Calculations on cubic Cr2MgSe4 in Fd-3m, No. 227 with DFT-HSE06 yield a maximum phonon frequency ω_max at Γ (HSE06, no NAC) of 296 1/cm, an IR intensity of the strongest mode (HSE06) of 1102 km/mol per formula unit, a total IR intensity per unit volume (HSE06) of 10.01 km/mol per Å³, a fraction of the total IR intensity in the strongest line (HSE06) of 72 % and a position of the strongest IR peak (HSE06) of 283 1/cm. Calculations on rhombohedral FeNi2SbO6 in R3, No. 146 with DFT-HSE06 yield a maximum phonon frequency ω_max at Γ (HSE06, no NAC) of 720 1/cm, an IR intensity of the strongest mode (HSE06) of 1734 km/mol per formula unit, a total IR intensity per unit volume (HSE06) of 71.45 km/mol per Å³, a fraction of the total IR intensity in the strongest line (HSE06) of 23 % and a position of the strongest IR peak (HSE06) of 419 1/cm. Calculations on orthorhombic InSbS in Pnma, No. 62 with HSE06+D3 (remark: relaxed again to a volume 9% smaller than its try's) yield a maximum phonon frequency ω_max at Γ (HSE06, no NAC) of 290 1/cm, a HSE06-calculated scattering efficiency S of the strongest Raman band above 50 cm⁻¹ of 11354.0 10⁻⁹ per cm and steradian, an integrated intensity of the strongest Raman mode normalized to the total spectral area, calculated with HSE06 of 23 % and a total Raman scattering efficiency above 50 cm⁻¹ (HSE06, LO modes excluded) of 48660.5 10⁻⁹ per cm and steradian. Calculations on monoclinic ZnCu2SiTe2Se2 in C2, No. 5 with DFT-HSE06 yield a maximum phonon frequency ω_max at Γ (HSE06, no NAC) of 376 1/cm, an IR intensity of the strongest mode (HSE06) of 324 km/mol per formula unit, a total IR intensity per unit volume (HSE06) of 6.80 km/mol per Å³, a fraction of the total IR intensity in the strongest line (HSE06) of 25 % and a position of the strongest IR peak (HSE06) of 376 1/cm. With DFT-HSE06, we obtain for rhombohedral MnZnF6 in R-3, No. 148 a maximum phonon frequency ω_max at Γ (HSE06, no NAC) of 658 1/cm, an IR intensity of the strongest mode (HSE06) of 1521 km/mol per formula unit, a total IR intensity per unit volume (HSE06) of 30.19 km/mol per Å³, a fraction of the total IR intensity in the strongest line (HSE06) of 50 % and a position of the strongest IR peak (HSE06) of 591 1/cm. Calculations on trigonal NiAsO3 in P-31m, No. 162 with DFT-HSE06 yield a maximum phonon frequency ω_max at Γ (HSE06, no NAC) of 852 1/cm, an IR intensity of the strongest mode (HSE06) of 1270 km/mol per formula unit, a total IR intensity per unit volume (HSE06) of 47.43 km/mol per Å³, a fraction of the total IR intensity in the strongest line (HSE06) of 43 % and a position of the strongest IR peak (HSE06) of 788 1/cm. Calculations on tetragonal FeCd6O8 in I4/mmm, No. 139 with DFT-HSE06 yield a maximum phonon frequency ω_max at Γ (HSE06, no NAC) of 551 1/cm, an IR intensity of the strongest mode (HSE06) of 2713 km/mol per formula unit, a total IR intensity per unit volume (HSE06) of 47.37 km/mol per Å³, a fraction of the total IR intensity in the strongest line (HSE06) of 29 % and a position of the strongest IR peak (HSE06) of 353 1/cm. With DFT-HSE06, we obtain for KZnScTe3 in Cmcm a maximum phonon frequency ω_max at Γ (HSE06, no NAC) of 243 1/cm, a HSE06-calculated scattering efficiency S of the strongest Raman band above 50 cm⁻¹ of 853.8 10⁻⁹ per cm and steradian, a total Raman scattering efficiency above 50 cm⁻¹ (HSE06, LO modes excluded) of 2084.8 10⁻⁹ per cm and steradian and an integrated intensity of the strongest Raman mode normalized to the total spectral area, calculated with HSE06 of 41 %.